Simulation summary

Task: estimate the DFT-LDA result for ordered GeS0.4Se0.6 (space group R-3m) (keeping the Sn5S2Se3 lattice).
Answer: computed electronic band gap 0.36 eV

Task: estimate the r2SCAN meta-GGA result for ordered Hf0.25Ti0.75Si (space group Pmmm).
Answer: volume 15.2 Å³ per atom